Simulation summary

Compound & Space group & Case & Functional & Remark & Result \\
\hline
Pt on Si's site near the interface of pseudomorphic Si0.75Ge0.25 on Si(001) & - & d = 1.9 Å into Si from interface 1, 4 bonded Si neighbours & HSE06 & one site in one model; shallow levels aren't counted & stable defect charge at E$_{F}$ − E$_{V}$ = 0, with E$_{V}$ that of Si$_{0.75}$Ge$_{0.25}$ 1 e; lowest-energy charge state with the Fermi level at the Si$_{0.75}$Ge$_{0.25}$ CBM -1 e \\
CH3N(CH)CHC(CH2)O adsorbed on Ni/Si-terminated NiSi(010) (axes b < a < c) & - & - & r2SCAN+rVV10//rev-vdW-DF2 & the same calculation in rev-vdW-DF2 missed its lab check & ΔE$_{form}$ (ref. CH$_{4}$(g), NH$_{3}$(g), H$_{2}$O(g), H$_{2}$(g)) 4.65 eV \\
reaction [Cu(Me-amd)]2(g) → 2 Cu(s) + 7/2 C(s) + 2 N2(g) + 9/2 CH4(g) & - & Me-amd: N,N'-dimethylacetamidinate & RPBE//rev-vdW-DF2 & this method missed its lab check, putting depositions too far uphill & ΔE$_{elec}$ of reaction -4.33 eV; ΔG$_{rxn}$ (200 °C, each gas at 1 bar) -8.33 eV; ΔG$_{rxn}$ (300 °C, each gas at 1 bar) -9.06 eV; ΔG$_{rxn}$ (400 °C, each gas at 1 bar) -9.79 eV \\
Cu & Fm-3m & ordered alloy with Ti on 1 of 16 Cu sites, neutral Cu15Ti cell of symmetry Im-3m, in tension along [110], other stresses relaxed & r2SCAN & - & spacing of the Cu-Cu neighbours stretched most by the load at 0% strain in tension 2.528 Å; spacing of the Cu-Cu neighbours stretched most by the load at 1% strain in tension 2.557 Å; spacing of the Cu-Cu neighbours stretched most by the load at 2.5% strain in tension 2.601 Å; spacing of the Cu-Cu neighbours stretched most by the load at 5% strain in tension 2.678 Å; spacing of the Cu-Cu neighbours stretched most by the load at 6.2% strain in tension 2.717 Å; spacing of the Cu-Cu neighbours stretched most by the load at 7.5% strain in tension 2.754 Å \\
arsenic vacancy near the interface of (110)-oriented In$_{0.5}$Ga$_{0.5}$As with Al$_{2}$O$_{3}$ & - & 3.1 Å from interface 1 toward the In$_{0.5}$Ga$_{0.5}$As bulk, top (110) In$_{0.5}$Ga$_{0.5}$As/Al$_{2}$O$_{3}$ boundary, bonds to 2 Ga + 2 In & TASK & one site in one model; shallow levels aren't counted; includes a wider rearrangement of the stack & stable defect charge at E$_{F}$ − E$_{V}$ = 0, with E$_{V}$ that of In$_{0.5}$Ga$_{0.5}$As 1 e; lowest-energy charge state with the Fermi level at the In$_{0.5}$Ga$_{0.5}$As CBM -1 e \\
tetragonal rutile tin dioxide & - & $\mathrm{Ru_{Sn}}$ center, charge 0, spin 1, about D2h symmetry, nucleus: Sn with 6 O at 2.06 to 2.07 Å, 3.7 Å from the atom with the most spin, mean of 4 alike & r2SCAN on HSE06 geometries & - & integrated spin magnetization in the atom's Voronoi volume 0.000 electrons \\
gas-phase protolysis Mo(CH2CHCH2)Cp(CO)2 + CH3CH(CH3)OH → Mo(CH3CH(CH3)O)Cp(CO)2 + CH3CHCH2 & - & - & ωB97M-V//ωB97X-D3(BJ) & - & κ$_{Eck}$ at 100 °C for the highest-lying TS 3.3; κ$_{Eck}$ at 200 °C for the highest-lying TS 2; κ$_{Eck}$ at 300 °C for the highest-lying TS 1.6; κ$_{Eck}$ at 400 °C for the highest-lying TS 1.4 \\
free-standing (100) slab of tetragonal (P42/nmc) HfO$_{2}$ with 8 cation layers & - & indexed with a = 3.6 Å, b = 3.6 Å, c = 5.2 Å, 1 × (O → NH) per 37 Å² on each surface & r2SCAN+rVV10 & not checked against measurements; it may have no barrier to the lower form; only metastable & average M–OH bond length for surface OH coordinated to 2 cations 2.28 Å; mean QTAIM charge of surface OH with 2 nearest-neighbour cations -0.73 e \\